DFT results

MoAlSi (P3212, no. 153) | DFT (r2SCAN) | G: 132 GPa | Young's modulus: 322 GPa
CaHgO2 (R-3m, no. 166) | DFT (r2SCAN) | mass density: 6.56 g cm⁻³ | atomization energy per atom: 3.98 eV per atom
NaAlSi2N4 (I-4, no. 82) | hybrid DFT (HSE06) | theoretical minimum direct energy gap: 4.83 eV
AgPtAsS2 (Cmc21, no. 36) | r2SCAN+rVV10 | mass density: 7.67 g cm⁻³ | decomposition energy (negative if stable): -7 meV atom⁻¹ | atomization energy per atom: 4.07 eV per atom